formula, symmetry, system, functional, remark, result
4H-SiC (P63mc) with N on 0.781% of the C sites (3.8×10²⁰ cm⁻³), -, "periodic array of neutral dopants, site beside 4 Si (hexagonal), at the undoped r2SCAN lattice, site symmetry 3m, no spin-orbit coupling", TASK on r2SCAN geometries, "not checked against measurements; another form is close in energy, and other methods may prefer it", Fermi level relative to the conduction band minimum in the rigid-band model of the undoped host with the same number of electrons 0.245 eV; density of states at the Fermi energy for a rigid-band model of the pristine host with equal electron density 3e+21 per eV per cm³
the reaction CH2NH* → CHNH* + H* on Si-terminated Mo3Si(110), -, -, r2SCAN+rVV10//rev-vdW-DF2, the same calculation in rev-vdW-DF2 missed its lab check, "E_TS − E_IS, with the adsorbed reactant as initial state 0.91 eV; transition-state energy relative to the gas-phase reactant -0.87 eV"
ion-pair production in the gas phase (e + GaCl2(OH) → GaCl(OH)⁺ + Cl⁻ + e), -, -, ωB97M-V//ωB97X-D3(BJ), not checked against measurements, thermochemical threshold E_th(0 K) 8.56 eV
bare Mo(110) surface, -, "reaction MoO2Cl2 → MoO2Cl* + Cl* at a full inhibitor layer of 1,2,4-triazole (bound by triazole → C2H3N3*; 2.6 per nm²), less one molecule per cell,, cell footprint 1.54 nm²", optB88-vdW//r2SCAN+rVV10, not checked against measurements, reaction energy from the separated reactants to the adsorbed products -4.61 eV
wurtzite AlN with Zn on 12.5% of the cation sites and Mo on 4.17% of the cation sites, -, "stress-free, one quasi-random Al40Zn6Mo2N48 cell", r2SCAN+rVV10, -, volume per cation 21.40 Å^3; axial ratio c/a 1.596; mean wurtzite internal parameter u 0.3829
TiCl4 adsorbed on TiN(111) terminated by a complete O layer on the sites of the next N layer, -, "non-dissociative adsorption, θ = 1.08 nm⁻²", r2SCAN+rVV10, an idealized termination, surface preparation energy (distortion to the adsorption geometry) 0.00 eV; E_def(adsorbate) 0.00 eV; interaction energy of the deformed adsorbate and surface -0.45 eV; nonlocal dispersion contribution to the adsorption energy -0.36 eV; ΔE_ZPE on adsorption 0.01 eV; highest adsorbate harmonic frequency 504 1/cm
"bare Si(100), with buckled dimers (p(2×2))", -, "etch step CH2F2(g) → CH2F (on 1 Si) + F (on 1 Si) (CH2F2 breaking its C-F bond), 1.18 nm² cell", r2SCAN+rVV10, -, scissile F–C bond length in the transition structure 1.73 Å; lower bound for the imaginary wavenumber at the transition state 417 1/cm
splitting of an adsorbed CHCCHC molecule into 2 CHC adspecies on Cu(111), -, -, optB88-vdW//rev-vdW-DF2, not checked against measurements, energy of reaction with all species adsorbed separately 0.24 eV
"GaN(10-10), with one OH on each top Ga and one H on each top N", -, "etch step *Ga + *OH + HF(g) + H2O(g) → *Ga-F + H2O(g) + H2O(g) (HF turning OH into H2O, with H2O as the proton's relay), 0.99 nm² cell", transition-state theory on RPBE//r2SCAN+rVV10, not checked against measurements; the products lie above the transition state, "log10 of the forward rate constant (s⁻¹) at 25 °C, starting from the adsorbed reactant 6.6; log10 of the forward rate constant (s⁻¹) at 250 °C, starting from the adsorbed reactant 9.0; log10 of the forward rate constant (s⁻¹) at 600 °C, starting from the adsorbed reactant 10.3"
hexagonal TaSi2, "P6_222, no. 180", Na_{Si}, RPBE on r2SCAN geometries, not checked against measurements, "E_sol(Na), μ_Na = E_bulk(Na), μ_Si = E_bulk(Si) 3.12 eV"
dicobalt hexacarbonyl tert-butylacetylene adsorbed on a free monolayer of h-BN, -, "coverage 0.74 per nm², intact", HSE06-D3//r2SCAN+rVV10, not checked against measurements, E_ads (negative for stable adsorption) -0.80 eV
"(111) surface of cubic bixbyite Y2O3, initially clean, after substitution of 2 Cl for each of 4.6 O atoms per nm²", -, simulation cell with a 1.94 nm² cross-section parallel to the surface, r2SCAN+rVV10, "a rebuilt layer, which a real surface needn't reach", "mean Bader charge before modification of surface Y bonded to 3 Cl of the added atoms 2.19 e; mean net atomic charge (Bader) after modification, surface Y with 3 added Cl neighbours 2.18 e; mean d(Y–O) of intact back bonds, pre-modification, surface Y receiving 3 added Cl 2.266 Å; mean Y–O back-bond length after modification, intact back bonds of surface Y bonded to 3 added Cl 2.240 Å"
cubic AuAl2, "Fm-3m, no. 225", "CaF2-type, under pure shear stress on (001) along [100]", RPBE, not checked against measurements; the structure may change to another form before the highest stress, shear strain (engineering) at peak stress 17.5 %
Bi single atom + V_Se(top) in free-standing 1T-PtSe2 monolayer, -, -, rev-vdW-DF2 on r2SCAN+rVV10 geometries, not checked against measurements; may not be converged, "penetration barrier from above, relative to the landing site 2.88 eV; energy barrier for penetration through the sheet from below, measured from the landing site 1.07 eV"
amorphous InGaZnO4 (cooled at 3 K/ps), -, "In atom (bonded to 5 O; 2.27 Å from the defect) at an O vacancy (charge +2; the missing O was bonded to 1 In, 1 Ga and 1 Zn; nearest metals Ga at 2.2 Å, In at 2.3 Å, Zn at 2.3 Å, Zn at 2.7 Å and Zn at 3.2 Å)", HSE06 on r2SCAN geometries, "such values missed their lab check, which had only other elements; a learned potential made the glass", C_Q(¹¹⁵In) 250 MHz
gas-phase reaction MnCp(CO)2(NMe3) → MnCp(CO)(NMe3) + CO, -, -, CCSD(T)//PBE0-D3(BJ), a ground state's spin is unsure, "bond dissociation enthalpy, ΔH_298 179.4 kJ/mol"